First-principles data

When a neutral Rb interstitial in vacancy-ordered double perovskite Rb2WCl6 (Fm-3m) (36 atoms/cell) is calculated with SCAN (remark: doubtful: the average over energy may be far from the value at the Fermi level itself, and can even change the other way), the density of states within about 0.4 eV of the Fermi level is 0.797 states/eV per atom.